Formula & System & Theory & Remark & Result \\
\hline
gaseous GeH2(OMe) & name: dihydrido(methoxo)germanium & G0W0@ωB97X-D3(BJ)//ωB97X-D3(BJ) & not checked against measurements & binding energy of occupied level 1, counted from the highest, with levels of like energy grouped 8.5 eV; binding energy of occupied level 2, counted from the highest, with levels of like energy grouped 10.8 eV; binding energy of occupied level 3, counted from the highest, with levels of like energy grouped 11.3 eV; binding energy of occupied level 4, counted from the highest, with levels of like energy grouped 11.8 eV; binding energy of occupied level 5, counted from the highest, with levels of like energy grouped 12.3 eV; binding energy of occupied level 6, counted from the highest, with levels of like energy grouped 12.7 eV \\
gaseous CHCl2Br & name: bromodichloromethane & G0W0@ωB97X-D3(BJ)//ωB97X-D3(BJ) & - & binding energy of occupied level 1, counted from the highest, with levels of like energy grouped 11.1 eV; binding energy of occupied level 2, counted from the highest, with levels of like energy grouped 11.9 eV; binding energy of occupied level 3, counted from the highest, with levels of like energy grouped 12.6 eV; binding energy of occupied level 4, counted from the highest, with levels of like energy grouped 15.6 eV; binding energy of occupied level 5, counted from the highest, with levels of like energy grouped 16.0 eV; binding energy of occupied level 6, counted from the highest, with levels of like energy grouped 17.0 eV \\
gaseous ReO2(OMe) & name: methoxodioxorhenium & G0W0@ωB97X-D3(BJ)//ωB97X-D3(BJ) & not checked against measurements & binding energy of occupied level 1, counted from the highest, with levels of like energy grouped 9.0 eV; binding energy of occupied level 2, counted from the highest, with levels of like energy grouped 11.8 eV; binding energy of occupied level 3, counted from the highest, with levels of like energy grouped 12.3 eV; binding energy of occupied level 4, counted from the highest, with levels of like energy grouped 13.2 eV; binding energy of occupied level 5, counted from the highest, with levels of like energy grouped 13.6 eV; binding energy of occupied level 6, counted from the highest, with levels of like energy grouped 13.9 eV \\
gaseous Zn(NH2) & name: amidozinc & G0W0@ωB97X-D3(BJ)//ωB97X-D3(BJ) & not checked against measurements & binding energy of occupied level 1, counted from the highest, with levels of like energy grouped 7.9 eV; binding energy of occupied level 2, counted from the highest, with levels of like energy grouped 9.2 eV; binding energy of occupied level 3, counted from the highest, with levels of like energy grouped 9.7 eV; binding energy of occupied level 4, counted from the highest, with levels of like energy grouped 12.2 eV; binding energy of occupied level 5, counted from the highest, with levels of like energy grouped 12.8 eV; binding energy of occupied level 6, counted from the highest, with levels of like energy grouped 15.3 eV \\
gaseous C2N2 & name: cyanogen & G0W0@ωB97X-D3(BJ)//ωB97X-D3(BJ) & - & binding energy of occupied level 1, counted from the highest, with levels of like energy grouped 13.6 eV; binding energy of occupied level 2, counted from the highest, with levels of like energy grouped 14.9 eV; binding energy of occupied level 3, counted from the highest, with levels of like energy grouped 15.3 eV; binding energy of occupied level 4, counted from the highest, with levels of like energy grouped 15.9 eV \\
gaseous SiBr(OMe)2 & name: bromodimethoxosilicon & G0W0@ωB97X-D3(BJ)//ωB97X-D3(BJ) & not checked against measurements & binding energy of occupied level 1, counted from the highest, with levels of like energy grouped 8.4 eV; binding energy of occupied level 2, counted from the highest, with levels of like energy grouped 10.9 eV; binding energy of occupied level 3, counted from the highest, with levels of like energy grouped 11.4 eV; binding energy of occupied level 4, counted from the highest, with levels of like energy grouped 11.7 eV; binding energy of occupied level 5, counted from the highest, with levels of like energy grouped 12.0 eV; binding energy of occupied level 6, counted from the highest, with levels of like energy grouped 12.3 eV \\
gaseous Mg(iPr)Cl & name: chloro(isopropyl)magnesium & G0W0@ωB97X-D3(BJ)//ωB97X-D3(BJ) & - & binding energy of occupied level 1, counted from the highest, with levels of like energy grouped 8.9 eV \\
gaseous RuO4 & name: ruthenium tetroxide & G0W0@ωB97X-D3(BJ)//ωB97X-D3(BJ) & not checked against measurements & binding energy of occupied level 1, counted from the highest, with levels of like energy grouped 12.6 eV; binding energy of occupied level 2, counted from the highest, with levels of like energy grouped 13.4 eV; binding energy of occupied level 3, counted from the highest, with levels of like energy grouped 13.9 eV; binding energy of occupied level 4, counted from the highest, with levels of like energy grouped 17.6 eV; binding energy of occupied level 5, counted from the highest, with levels of like energy grouped 17.8 eV; binding energy of occupied level 6, counted from the highest, with levels of like energy grouped 30.3 eV \\
gaseous tBuSH & name: tert-butanethiol & G0W0@ωB97X-D3(BJ)//ωB97X-D3(BJ) & - & binding energy of occupied level 1, counted from the highest, with levels of like energy grouped 9.2 eV; binding energy of occupied level 2, counted from the highest, with levels of like energy grouped 11.3 eV; binding energy of occupied level 3, counted from the highest, with levels of like energy grouped 12.2 eV; binding energy of occupied level 4, counted from the highest, with levels of like energy grouped 13.1 eV; binding energy of occupied level 5, counted from the highest, with levels of like energy grouped 13.4 eV; binding energy of occupied level 6, counted from the highest, with levels of like energy grouped 14.2 eV \\
gaseous CH2(SiH3)2 & name: 1,3-disilapropane & G0W0@ωB97X-D3(BJ)//ωB97X-D3(BJ) & - & binding energy of occupied level 1, counted from the highest, with levels of like energy grouped 11.3 eV; binding energy of occupied level 2, counted from the highest, with levels of like energy grouped 11.9 eV; binding energy of occupied level 3, counted from the highest, with levels of like energy grouped 12.4 eV; binding energy of occupied level 4, counted from the highest, with levels of like energy grouped 12.5 eV; binding energy of occupied level 5, counted from the highest, with levels of like energy grouped 13.5 eV; binding energy of occupied level 6, counted from the highest, with levels of like energy grouped 15.0 eV \\
gaseous La(OH)3 & name: trihydroxolanthanum & G0W0@ωB97X-D3(BJ)//ωB97X-D3(BJ) & not checked against measurements & binding energy of occupied level 1, counted from the highest, with levels of like energy grouped 10.3 eV; binding energy of occupied level 2, counted from the highest, with levels of like energy grouped 10.5 eV; binding energy of occupied level 3, counted from the highest, with levels of like energy grouped 10.8 eV; binding energy of occupied level 4, counted from the highest, with levels of like energy grouped 14.4 eV; binding energy of occupied level 5, counted from the highest, with levels of like energy grouped 15.3 eV; binding energy of occupied level 6, counted from the highest, with levels of like energy grouped 24.7 eV \\
gaseous Ru(CO)(N2) & name: carbonyl(dinitrogen)ruthenium & G0W0@ωB97X-D3(BJ)//ωB97X-D3(BJ) & not checked against measurements & binding energy of occupied level 1, counted from the highest, with levels of like energy grouped 7.2 eV; binding energy of occupied level 2, counted from the highest, with levels of like energy grouped 7.6 eV; binding energy of occupied level 3, counted from the highest, with levels of like energy grouped 8.0 eV; binding energy of occupied level 4, counted from the highest, with levels of like energy grouped 8.2 eV; binding energy of occupied level 5, counted from the highest, with levels of like energy grouped 8.8 eV; binding energy of occupied level 6, counted from the highest, with levels of like energy grouped 14.3 eV \\